DFT results

crystal  case  method  remark  activation barrier from the adsorbed state [eV]  E_TS − E(separated reactants) [eV]  reverse activation energy from the adsorbed products [eV]  overall energy barrier including desorption (largest rise from any state to a later one) [eV]
hydroxylated α-cristobalite SiO2(101) with 4.9 single silanols per nm²  reaction O-H* + SbI3 → O-SbI2* + HI (first ligand exchange), surface supercell of 1.63 nm²  RPBE//r2SCAN+rVV10  r2SCAN+rVV10 missed its lab check on barriers; a higher saddle may lie on the way  1.22  1.36  0.32  1.36